Q: What does r2SCAN with HSE06 band edges give for tantalum at an interstitial site ($\mathrm{Ta_{i}}$) in monoclinic boron carbide in Cm, monoclinic (in the growth that favours it most, with chemical potentials relative to the elements of -2.03 eV for Ta) (remark: a lower state may be missing; not checked against measurements)?
A: The defect formation energy at the valence band maximum (q = +2) is 6.87 eV, the defect formation energy at the valence band maximum (q = +1) is 7.54 eV, the defect formation energy at the valence band maximum (q = 0) is 9.89 eV, the defect formation energy at the valence band maximum (q = -1) is 12.33 eV, the defect formation energy at the valence band maximum (q = -3) is 18.69 eV and the defect formation energy at mid-gap is 9.44 eV.

Task: estimate the r2SCAN with HSE06 band edges + a hydrogenic model with r2SCAN's band mass result for a silicon dopant on an indium site ($\mathrm{Si_{In}}$) in indium nitride (with chemical potentials relative to the elements of -2.71 eV for Si and 0 eV for In) (remark: an unsure finite-size correction; not checked against measurements).
Answer: defect formation energy at the valence band maximum (q = 0) -0.36 eV

Task: estimate the r2SCAN+rVV10 with HSE06 band edges result for phosphorus at an interstitial site ($\mathrm{P_{i}}$) in zinc telluride (in the growth that favours it most, with chemical potentials relative to the elements of 0 eV for P) (remark: a lower state may be missing; not checked against measurements).
Answer: defect formation energy at the valence band maximum (q = +1) 2.16 eV, defect formation energy at the valence band maximum (q = -1) 4.06 eV and defect formation energy at mid-gap 2.90 eV

Task: estimate the r2SCAN with HSE06 band edges result for a hydrogen dopant on an oxygen site ($\mathrm{H_{O}}$) in cuprite cuprous oxide (in the growth that favours it most, with chemical potentials relative to the elements of -0.78 eV for H and -1.57 eV for O) (remark: not checked against measurements).
Answer: defect formation energy at the valence band maximum (q = +1) 1.01 eV, defect formation energy at the valence band maximum (q = 0) 2.15 eV, defect formation energy at the valence band maximum (q = -1) 3.80 eV and defect formation energy at mid-gap 2.03 eV

Q: What does r2SCAN with HSE06 band edges give for a strontium dopant on a zirconium site ($\mathrm{Sr_{Zr}}$) in m-zirconia (in the growth that favours it most, with chemical potentials relative to the elements of -5.67 eV for Sr and -9.04 eV for Zr) (remark: not checked against measurements)?
A: The defect formation energy at the valence band maximum (q = 0) is 4.25 eV, the defect formation energy at the valence band maximum (q = -2) is 6.65 eV and the defect formation energy at mid-gap is 1.45 eV.

Q: What does HSE06 give for a substitutional oxygen dopant ($\mathrm{O_{C}}$) in diamond (carbon) (with the pure elements as reservoirs) (remark: not checked against measurements)?
A: The defect formation energy at the valence band maximum (q = -2) is 14.59 eV.

Q: What does r2SCAN with HSE06 band edges give for a lithium dopant on an aluminum site ($\mathrm{Li_{Al}}$) in aluminum nitride (in the growth that favours it most, with chemical potentials relative to the elements of -0.56 eV for Li and -2.23 eV for Al) (remark: an unsure finite-size correction; not checked against measurements)?
A: The defect formation energy at the valence band maximum (q = +4) is 4.13 eV.

Q: What does HSE06 give for titanium at an interstitial site ($\mathrm{Ti_{i}}$) in sapphire (alumina) (with the pure elements as reservoirs) (remark: a lower state may be missing; a hybrid suits this metal reservoir poorly; not checked against measurements)?
A: The defect formation energy at the valence band maximum (q = +2) is -3.49 eV, the defect formation energy at the valence band maximum (q = +1) is 2.15 eV and the defect formation energy at the valence band maximum (q = 0) is 9.16 eV.

Q: What does r2SCAN+rVV10 with HSE06 band edges give for a cadmium dopant on a tungsten site ($\mathrm{Cd_{W}}$) in 2H-tungsten disulfide (in the growth that favours it most, with chemical potentials relative to the elements of -1.57 eV for Cd and -2.74 eV for W) (remark: not checked against measurements)?
A: The defect formation energy at the valence band maximum (q = 0) is 4.56 eV, the defect formation energy at the valence band maximum (q = -1) is 4.96 eV, the defect formation energy at the valence band maximum (q = -2) is 6.05 eV, the defect formation energy at the valence band maximum (q = -3) is 7.83 eV and the defect formation energy at mid-gap is 4.17 eV.

Task: estimate the r2SCAN+rVV10 with HSE06 band edges result for an arsenic dopant on a nitrogen site ($\mathrm{As_{N}}$) in hexagonal boron nitride (in the growth that favours it most, with chemical potentials relative to the elements of 0 eV for As and -2.56 eV for N) (remark: not converged with the cell's size; not checked against measurements).
Answer: defect formation energy at the valence band maximum (q = 0) 4.21 eV, defect formation energy at the valence band maximum (q = -1) 9.15 eV, defect formation energy at the valence band maximum (q = -2) 14.69 eV and defect formation energy at mid-gap 4.21 eV

Q: What does HSE06 give for a nitrogen dopant on an oxygen site ($\mathrm{N_{O}}$) in monoclinic HZO in P2$_1$, monoclinic (an ordered alloy, on the 2a site with 2 Zr + 1 Hf + 1 O neighbours at a mean 2.21 Å, with the pure elements as reservoirs) (remark: an unsure finite-size correction; not checked against measurements)?
A: The defect formation energy at the valence band maximum (q = +5) is -1.11 eV.

Task: estimate the r2SCAN with HSE06 band edges result for a strontium dopant on a magnesium site ($\mathrm{Sr_{Mg}}$) in magnesium oxide (in the growth that favours it most, with chemical potentials relative to the elements of -0.08 eV for Sr and -0.11 eV for Mg) (remark: not checked against measurements).
Answer: defect formation energy at the valence band maximum (q = 0) 2.83 eV

Q: What does r2SCAN with HSE06 band edges give for interstitial O in alpha-AlF3 in R-3c (in the growth that favours it most, with chemical potentials relative to the elements of -1.1 eV for O) (remark: a lower state may be missing; an unsure finite-size correction; not checked against measurements)?
A: The defect formation energy at the valence band maximum (q = +2) is 2.31 eV.

Q: What does r2SCAN+rVV10 with HSE06 band edges give for chromium at an interstitial site ($\mathrm{Cr_{i}}$) in α-tin monoxide in P4/nmm, tetragonal (in the growth that favours it most, with chemical potentials relative to the elements of -1.87 eV for Cr) (remark: an unsure finite-size correction; a lower state may be missing; the defect may not keep this charge in a larger cell; not checked against measurements)?
A: The defect formation energy at the valence band maximum (q = +2) is 3.58 eV.

Q: What does r2SCAN with HSE06 band edges give for interstitial Ti in monoclinic HfO2 in P21/c (in the growth that favours it most, with chemical potentials relative to the elements of -0.21 eV for Ti) (remark: a lower state may be missing; an unsure finite-size correction; not checked against measurements)?
A: The defect formation energy at the valence band maximum (q = +4) is -10.25 eV, the defect formation energy at the valence band maximum (q = +3) is -7.96 eV and the defect formation energy at mid-gap is 0.56 eV.

Task: estimate the r2SCAN with HSE06 band edges + a hydrogenic model with r2SCAN's band mass result for Hf on Zn's site in ZnInGaO4 in R3m (in the growth that favours it most, with chemical potentials relative to the elements of -5.26 eV for Hf and -0.21 eV for Zn) (remark: not checked against measurements).
Answer: defect formation energy at the valence band maximum (q = +1) -1.78 eV and defect formation energy at the valence band maximum (q = 0) 1.21 eV

Q: What does HSE06 give for P on N's site in ScAl7N8 in Cm (an ordered alloy, on the 2a site with 4 Al neighbours at a mean 1.94 Å, with the pure elements as reservoirs) (remark: an unsure finite-size correction; not checked against measurements)?
A: The defect formation energy at the valence band maximum (q = +6) is -1.70 eV.

Task: estimate the r2SCAN+rVV10 with HSE06 band edges result for chromium at an interstitial site ($\mathrm{Cr_{i}}$) in molybdenite (molybdenum disulfide) in P6$_3$/mmc, hexagonal (in the growth that favours it most, with chemical potentials relative to the elements of -0.43 eV for Cr) (remark: a lower state may be missing; not checked against measurements).
Answer: defect formation energy at the valence band maximum (q = +2) 0.53 eV, defect formation energy at the valence band maximum (q = +1) 0.73 eV and defect formation energy at mid-gap 1.47 eV

Task: estimate the r2SCAN with HSE06 band edges result for palladium at an interstitial site ($\mathrm{Pd_{i}}$) in anatase titanium dioxide (in the growth that favours it most, with chemical potentials relative to the elements of 0 eV for Pd) (remark: a lower state may be missing; not checked against measurements).
Answer: defect formation energy at the valence band maximum (q = +3) -4.19 eV, defect formation energy at the valence band maximum (q = +2) -3.12 eV, defect formation energy at the valence band maximum (q = +1) -0.23 eV, defect formation energy at the valence band maximum (q = 0) 2.98 eV and defect formation energy at mid-gap 0.51 eV

Task: estimate the r2SCAN with HSE06 band edges result for interstitial Ni in diamond-cubic Ge in Fd-3m (in the growth that favours it most, with chemical potentials relative to the elements of -0.52 eV for Ni) (remark: an unsure finite-size correction; a lower state may be missing; not checked against measurements).
Answer: defect formation energy at the valence band maximum (q = 0) 1.98 eV and defect formation energy at mid-gap 1.98 eV

Task: estimate the r2SCAN with HSE06 band edges result for a hydrogen dopant on a sulfur site ($\mathrm{H_{S}}$) in hawleyite (cadmium sulfide) (in the growth that favours it most, with chemical potentials relative to the elements of -0.71 eV for H and -1.61 eV for S) (remark: not checked against measurements).
Answer: defect formation energy at the valence band maximum (q = +1) 0.37 eV, defect formation energy at the valence band maximum (q = -1) 4.57 eV and defect formation energy at mid-gap 1.43 eV

Q: What does r2SCAN+rVV10 with HSE06 band edges give for a tin dopant on a selenium site ($\mathrm{Sn_{Se}}$) in wurtzite cadmium selenide in P6$_3$mc, hexagonal (in the growth that favours it most, with chemical potentials relative to the elements of 0 eV for Sn and -1.45 eV for Se) (remark: not checked against measurements)?
A: The defect formation energy at the valence band maximum (q = +2) is 0.65 eV, the defect formation energy at the valence band maximum (q = +1) is 1.25 eV, the defect formation energy at the valence band maximum (q = 0) is 2.19 eV, the defect formation energy at the valence band maximum (q = -1) is 3.63 eV and the defect formation energy at mid-gap is 2.05 eV.

Q: What does HSE06 give for a substitutional cerium dopant ($\mathrm{Ce_{Si}}$) in silicon (with the pure elements as reservoirs) (remark: a hybrid suits this metal reservoir poorly; not checked against measurements)?
A: The defect formation energy at the valence band maximum (q = -1) is 2.57 eV.

Q: What does r2SCAN with HSE06 band edges give for interstitial F in B-Ta2O5 in C2/c (in the growth that favours it most, with chemical potentials relative to the elements of -2.88 eV for F) (remark: a lower state may be missing; not checked against measurements)?
A: The defect formation energy at the valence band maximum (q = 0) is 3.53 eV, the defect formation energy at the valence band maximum (q = -1) is 5.04 eV and the defect formation energy at mid-gap is 2.67 eV.